{"compound": "vacancy of Li at the 180° domain wall on (11-20) in R3c LiNbO3", "system": "Y wall, q = -1, defect at rhombohedral fractional coordinates (0.25, 0.25, 0.25) of the non-polar parent, wall area per defect 82 Å²", "method": "HSE06 on r2SCAN+rVV10 geometries", "remark": "not checked against measurements; uncorrected for its images' field, which can attract the wall", "migration barrier for the domain-wall step through the defect, easier direction [eV]": 0.082, "barrier to the wall stepping through the defect in the less favourable direction [eV]": 0.143, "highest overall energy barrier for domain-wall motion past the defect in the easier direction [eV]": 0.315, "overall energy barrier for the domain wall to pass the defect, harder direction [eV]": 0.318}
{"compound": "methylated amorphous SiO2 (a model of SiOCH), with 2.8 Si-CH3 and 1.4 OH per nm²", "system": "reaction Mo(CO)6 → Mo(CO)5* + CO, 1.45 nm² cell", "method": "rev-vdW-DF2//r2SCAN+rVV10", "remark": "not checked against measurements; one patch of a glass that a learned potential made; the slab may have a lower form", "energy of the adsorbed products relative to the separated reactants [eV]": 0.61, "reaction energy from the separated reactants to the separated products [eV]": 0.73, "energy cost of desorbing the volatile by-product [eV]": 0.12}
{"compound": "the reaction CH2C(C)CH* → CH2CC* + CH* on N-terminated ε-TaN(10-11)", "method": "r2SCAN+rVV10//rev-vdW-DF2", "remark": "not checked against measurements", "reaction energy for separately adsorbed reactants and products [eV]": -1.44}
{"compound": "substrate-free MoS2 monolayer with sulfur vacancies on 1/16 of its top-face S sites and adsorbed H2S", "system": "molecular adsorption, coverage 0.72 nm⁻²", "method": "r2SCAN+rVV10", "remark": "not checked against measurements", "E_slab+ads − E_slab − E_ads,free [eV]": -0.26}
{"compound": "H-passivated Si(100)-2×1 with each dimer atom bonded to one H", "system": "reaction Si-H* + MoCp2H2 → Si-MoH2(C5H5)* + CpH (MoCp2H2 = bis(cyclopentadienyl)dihydridomolybdenum), in-plane cell area 1.18 nm², pressure of the gas 10 Pa", "method": "transition-state theory on optB88-vdW//r2SCAN+rVV10", "remark": "r2SCAN+rVV10 missed its lab check on sticking probabilities; a higher saddle may lie on the way; a lower path may exist; with estimated vibrations", "activation energy of the reaction from the adsorbed state, from the local Arrhenius slope at 250 °C [eV]": 1.46, "lg(k/s⁻¹) for the reaction starting from the adsorbed state, 250 °C": -1.3, "lg(k_rev/s⁻¹), T = 250 °C": 9.7, "log10 of the reaction probability per impingement at T = 250 °C": -13.1}
{"compound": "short-circuited W(110)/Hf0.5Zr0.5O2(001)/W(110) capacitor with a polar Pca2_1 film", "system": "8 cation planes thick, ordered alloy, bcc W strained to fit the film, abrupt single-domain model, polarization counted from cubic fluorite, with W in place of all the outermost cations and 1 O added for each outermost cation at its top interface, polarized toward the top interface, at the interface that the polarization points toward", "method": "r2SCAN+rVV10", "remark": "not checked against measurements", "distance between the film's outermost cation plane and the first electrode plane [Å]": 2.67, "buckling of the first electrode layer [Å]": 0.26, "net Bader charge on the half of the electrode adjacent to the interface [e/nm²]": 6.15, "avg. Bader charge, outermost film O [e]": -1.07, "height of the film's outermost O atom relative to its last cation plane [Å]": 1.46}
{"compound": "the gas-phase reaction Sn(iPr)4 → SnH(iPr)3 + propene", "method": "transition-state theory on CCSD(T)//PBE0-D3(BJ)", "remark": "not checked against measurements", "log10 of the high-pressure-limit rate constant in s⁻¹ at 200 °C": -21.8, "log10 of the high-pressure-limit rate constant in s⁻¹ at 300 °C": -15.6, "log10 of the high-pressure-limit rate constant in s⁻¹ at 400 °C": -11.2}
{"compound": "isolated Sr⁰–Ta⁰ atom pair", "system": "lowest-energy state found, classical scattering from the repulsive branch, as a function of c.m. collision energy", "method": "scalar-relativistic r2SCAN", "remark": "not checked against measurements", "transport cross section at 100 eV [Å²]": 5.06, "transport cross section at 300 eV [Å²]": 3.24, "transport cross section at 1000 eV [Å²]": 1.83, "transport cross section at 3000 eV [Å²]": 1.01}
{"compound": "interstitial H at the metastable form of the coincidence interface of C54 TiSi2(001) with N-terminated wurtzite AlN(000-1)", "system": "one solute atom per 0.79 nm², matched at 4:9 surface cells, rotated by 0.1°, AlN strained by 2.5% and 1.9%, with a the shortest axis and c the longest", "method": "RPBE", "remark": "the same calculation in r2SCAN missed its lab check; an idealized interface, with no sites tried inside the AlN; the clean interface may be only metastable; the conductor would break within itself first", "Rice-Wang change in work of separation per solute atom, solute on the TiSi2 fracture surface (negative if embrittling) [eV]": -0.09}
{"compound": "amorphous In-Zn oxide (In:Zn = 2:1)", "system": "O atom (bonded to 3 In and 1 Zn; 3.02 Å from the defect) at an O vacancy (charge +2; the missing O was bonded to 3 In and 1 Zn; nearest metals Zn at 1.9 Å, In at 2.1 Å, In at 2.4 Å, In at 2.9 Å and In at 3.3 Å)", "method": "LAK on r2SCAN geometries", "remark": "such values missed their lab check; a learned potential made the glass; includes a lasting rearrangement of the glass; the sign means little, as η is near 1", "oxygen-17 quadrupolar coupling C_Q [MHz]": 2.62}
{"compound": "TiHI3(ads) → TiI3(ads) + H(ads) on Al-terminated γ-TiAl(110)", "method": "rev-vdW-DF2", "remark": "this method missed its lab check", "E_a from the adsorbed reactant [eV]": 0.30}
{"compound": "gas-phase DEA reaction PtBr2(CO) + e⁻ → PtBr(CO) + Br⁻", "method": "r2SCAN-D4//ωB97X-D3(BJ)", "remark": "not checked against measurements", "E_th (thermochemical, 0 K) [eV]": -0.86}